Calculated properties

[r2SCAN-D4//PBE0-D3(BJ)] gas-phase reaction Al(MeCp)Cl2 → AlCl2 + MeCp (remark: not checked against measurements): molar reaction enthalpy at 298 K = 313.6 kJ/mol
[r2SCAN-D4//PBE0-D3(BJ)] gas-phase reaction Bi(SiMe3)Cl2 → BiCl2 + SiMe3 (remark: not checked against measurements): bond strength as the dissociation enthalpy at T = 298 K = 208.5 kJ/mol
[harmonic transition-state theory on RPBE//rev-vdW-DF2] SiCl2I2* -> SiClI2* + Cl* on δ-Ni2Si(100) with Ni termination, in the b < a < c setting (remark: a bond is so stretched that an adsorbate may be little more than its pieces; the saddle is mainly another motion than the bond's breaking): log10 of the backward rate constant in site⁻¹ s⁻¹ at 300 °C and unit coverages = -1.6
[HSE] •Ge≡Si3 dangling-bond center close to the SiO2/relaxed Si0.75Ge0.25(001) interface, 0.5 Å into the Si0.75Ge0.25 from interface 2, total charge +1, reaction: Ge-H + H in a bond of the channel → bare Ge + H2 (remark: one path at one site in one model; this method missed its lab check): energy of the transition state measured from the separated neutral dangling bond, H2 gas molecule and hole at the top of the Si0.75Ge0.25 valence band = 1.00 eV, final-state energy EFS measured from the separated neutral dangling bond, gas-phase H2 and hole at the top of the Si0.75Ge0.25 valence band = 0.21 eV